Task: estimate the r2SCAN ΔSCF result for an oxygen–silicon defect pair (O_As–Si_Ga) in zinc-blende GaAs (charge +2, atom: Ga with 1 O at 1.99 Å and 3 As at 2.45 to 2.56 Å, 2.0 Å from the defect) (remark: such values missed their lab check, which had only other elements; one k-point can split like atoms by about 0.3 eV).
Answer: initial-state part of the Ga 2p shift (relative to the perfect crystal) 0.60 eV and final-state (screening) part of the Ga 2p shift (relative to the perfect crystal) 0.20 eV